[PW91] YGaAl2O6 [R32] (remark: doubtful: it includes the strain energy of another functional's geometry): energy of mixing from YAlO3 and GaAlO3 in the R-3c structure = 68.17 meV/atom